Calculated properties

When Pt10NiPd [Cm] is calculated with r²SCAN (remark: doubtful: the cells may differ in a second way, such as a distortion that only some of them made, so their differences needn't come from the stated change), the alloy formation enthalpy from the Amm2 parent compounds Pt5Ni and Pt5Pd is 30.48 meV atom⁻¹.